Calculated properties

SnTe2(110) slab (space group No. 205), d_slab = 7.9 Å by LDA (remark: doubtful: the gap is so narrow that the bands may be crossed or inverted) → computed band gap E_g 0.05 eV
GaNaAs(001) slab (space group No. 12), d_slab = 7.1 Å by rVV10 → computed band gap E_g 0.46 eV